r²SCAN run on Sr4Ir2O9 (P321) finished: ρ = 6.67 g/cm3, energy relative to competing phases = 36 meV atom⁻¹, crystal binding energy relative to isolated atoms = 5.25 eV/atom
r2SCAN+rVV10 run on Bi4TeS5 (P2/m) finished: ρ = 6.77 g/cm3, energy relative to competing phases = 83 meV atom⁻¹, crystal binding energy relative to isolated atoms = 3.15 eV/atom